{"compound": "tetragonal Co4Fe(110) slab", "space_group": "I4/m", "system": "4.4 Å slab", "method": "HSE", "remark": "doubtful: the run may have ended in a false, metastable or unconverged electronic or spin state", "work function [eV]": 3.93}
{"compound": "RbBeCl3", "space_group": "C2/m", "system": "K substituting for Rb, 1 in 6", "method": "SevenNet-0+D3(BJ) (machine-learned potential)", "substitution energy [eV]": 0.07}
{"compound": "monoclinic Cu12Sr", "space_group": "C2/m", "system": "neutral native Sr interstitial (Sr_i), supercell size: 26 atoms", "method": "GGA-PBEsol", "largest shift of a host atom [Å]": 0.692}
{"compound": "orthorhombic TiLu2O5(001) slab", "space_group": "Cmcm", "system": "5.1 Å slab", "method": "HSE", "mean distance to the nearest neighbour [Å]": 1.978, "distance between the film's outermost nuclei [Å]": 3.505, "shortest distance between two atoms [Å]": 1.778}